{"formula": "hcp Li", "sg": "P63/mmc", "xc": "revTPSS", "density of states within about 0.4 eV of the Fermi energy [states/eV per atom]": 0.431}
{"formula": "trigonal Si3Ge5", "sg": "No. 156", "case": "P_Ge defect (site 3 of 5), with 5% phosphorus", "xc": "PBEsol", "remark": "doubtful", "total magnetic moment per cell [μB]": 0.295, "highest spin magnetic moment among all atomic sites [μB]": 0.012}
{"formula": "Sn2Se3S", "case": "Ga_Sn defect (next to 6 Se) in a sheet, site fraction 1/12", "xc": "PBEsol", "remark": "doubtful: it includes the strain energy of another functional's geometry", "substitutional energy [eV]": 0.65}
{"formula": "(0001) hexagonal Ni3Sn surface", "sg": "No. 194", "case": "slab thickness = 6.4 Å", "xc": "optB88-vdW", "remark": "doubtful", "density of states within about 0.2 eV of the Fermi energy [states/eV per atom]": 1.121}
{"formula": "tetragonal RuNi2AgAl4", "sg": "No. 123", "case": "Cu_Ag defect, site fraction 1/4", "xc": "PET-OMAD-S (machine-learned potential)", "substitutional energy [eV]": -0.63}
{"formula": "(1 0 0) orthorhombic Pb2SSe surface", "sg": "No. 59", "case": "slab thickness = 4.3 Å", "xc": "PBE", "VBM depth below vacuum [eV]": 4.83}
{"formula": "monoclinic HfVO4", "sg": "No. 4", "xc": "PBEsol+U", "highest spin magnetic moment among all atomic sites [μB]": 1.034}
{"formula": "trigonal MgPb2SSe2", "sg": "No. 164", "case": "neutral Pb_Mg defect, 24-atom cell, μi = μi(pure element)", "xc": "PBE", "formation enthalpy [eV]": 1.51}
{"formula": "K4OI2", "sg": "I4/mmm", "case": "(100) surface, 10.7 Å film", "xc": "PBE", "calculated smallest direct gap [eV]": 1.245}
{"formula": "Sb4SeTe5", "sg": "C2/m", "xc": "PBE+D3(BJ)", "cell volume per atom [A^3/atom]": 30.4}
{"formula": "(0 0 1) orthorhombic Mg6SiGe2 surface", "sg": "No. 71", "case": "slab thickness = 20.2 Å", "xc": "r2SCAN", "remark": "doubtful: it includes the strain energy of another functional's geometry", "surface energy per unit area [J/m²]": 0.90}
{"formula": "trigonal VAsBr", "sg": "No. 156", "case": "2D form, 1 monolayer", "xc": "LDA", "magnetic moment per atom [μB per atom]": 0.33}